[HSE06 ΔSCF on r2SCAN+rVV10 geometries] GaN(10-10), with one F on each top Ga and one H on each top N, surface Ga atom (bonded to 3 N, and to Cl of the adsorbate; 1.6 Å below the adsorbate-free surface's top heavy atom) beside reacted HfCl4 (turned into Cl4FHf (with F from the slab, on F and Ga)), areal coverage of 1.01 per square nanometer (remark: its lab check passed, but had no case like this; its calibration, in a metal, may not carry over; other products may be lower): Ga 2p3/2 BE (vs. E_vac of the adsorbate-free surface, one-point calibration to experiment) = 1124.25 eV